- monoclinic hafnium oxide, Ni at the Hf position (Ni_Hf), charge 0, spin 1, about C1 symmetry, nucleus: O with 1 Ni at 2.08 Å and 3 Hf at 2.09 to 2.20 Å, 2.08 Å from the atom with the most spin: hybrid DFT (HSE06) (remark: the ground state is unsure) net p spin on the atom (in its PAW sphere) 0.057 electrons
- alpha-quartz silica, O-site vacancy (V_O), charge -1, spin 1/2, about C1 symmetry, nucleus: O with 2 Si at 1.60 to 1.62 Å, 3.74 Å from the atom with the most spin: hybrid DFT (HSE06) (remark: a lower, rearranged state exists) net p spin on the atom (in its PAW sphere) 0.002 electrons
- IGZO (InGaZnO₄) (#10), W at the In position neighboring a Ga-site vacancy (W_In–V_Ga), Ga and Zn ordered in rows, charge +2, spin 1, on the In site with 6 O at a mean 2.19 Å, about C1 symmetry, nucleus: O with 1 Ga at 1.88 Å and 1 Zn at 1.98 Å, 3.6 Å from the atom with the most spin: hybrid DFT (HSE06) net p spin on the atom (in its PAW sphere) 0.670 electrons
- ordered Hf₀.₅Zr₀.₅O₂ (#7), La at the Zr position (La_Zr), polar orthorhombic phase, Hf and Zr in alternate (001) planes, charge +1, spin 1, about C1 symmetry, nucleus: O with 1 O at 2.08 Å, 2 Hf at 2.20 to 2.31 Å and 2 Zr at 2.22 to 2.27 Å, 6.4 Å from the atom with the most spin: hybrid DFT (HSE06) (remark: a lower, rearranged state exists; the defect's images may have set the spin's place) net p spin on the atom (in its PAW sphere) 0.337 electrons
- θ-Al2O3 (C2/m), vacancy of Al, charge +2, spin 3/2, on the Al site with 4 O at a mean 1.77 Å, about C1 symmetry, nucleus: O with 3 Al at 1.80 to 1.96 Å, 2.98 Å from the atom with the most spin: hybrid DFT (HSE06) (remark: a lower, rearranged state exists; the state is in doubt; the ground state is unsure) net p spin on the atom (in its PAW sphere) 0.430 electrons
- β-silicon nitride, N-site vacancy (V_N), charge 0, spin 1/2, on the N site with 3 Si at a mean 1.73 Å, about Cs symmetry, nucleus: N with 3 Si at 1.73 Å, 4.37 Å from the atom with the most spin, mean of 2 alike: hybrid DFT (HSE06) net p spin on the atom (in its PAW sphere) 0.003 electrons
- anatase TiO2 (I41/amd), Fe on Ti's site, charge +2, spin 2, about Cs symmetry, nucleus: O with 3 Ti at 1.91 to 2.00 Å, 4.28 Å from the atom with the most spin, mean of 2 alike: hybrid DFT (HSE06) (remark: a lower, rearranged state exists) net p spin on the atom (in its PAW sphere) 0.025 electrons
- beta-gallium oxide, N at the O position neighboring H in an interstitial position (N_O–Hᵢ), charge +1, spin 1/2, on the O site with 3 Ga at a mean 1.87 Å, about C1 symmetry, nucleus: O with 3 Ga at 1.84 to 1.96 Å, 2.68 Å from the atom with the most spin: hybrid DFT (HSE06) (remark: this charge is never the stable one) net p spin on the atom (in its PAW sphere) 0.044 electrons
- B4 zinc oxide, Zn-site vacancy (V_Zn), charge 0, spin 1, about Cs symmetry, nucleus: O with 4 Zn at 1.96 to 1.98 Å, 3.02 Å from the atom with the most spin, mean of 2 alike: hybrid DFT (HSE06) net p spin on the atom (in its PAW sphere) 0.026 electrons
- disilicon dinitride oxide (Si₂N₂O) (#36), Al at the Si position neighboring H in an interstitial position (Al_Si–Hᵢ), charge +1, spin 1/2, about C1 symmetry, nucleus: N with 3 Si at 1.72 to 1.76 Å, 2.76 Å from the atom with the most spin: hybrid DFT (HSE06) net p spin on the atom (in its PAW sphere) 0.037 electrons
- monoclinic zirconia (#14), O self-interstitial (Oᵢ), charge -1, spin 1/2, about C1 symmetry, nucleus: O with 3 Zr at 2.06 to 2.12 Å, 4.46 Å from the atom with the most spin: hybrid DFT (HSE06) (remark: this charge is never the stable one) net p spin on the atom (in its PAW sphere) 0.014 electrons
- wurtzite aluminum nitride (#186), C at the N position (C_N), charge +1, spin 1, about C1 symmetry, nucleus: N with 4 Al at 1.85 to 1.92 Å, 3.14 Å from the atom with the most spin, mean of 2 alike: hybrid DFT (HSE06) net p spin on the atom (in its PAW sphere) 0.038 electrons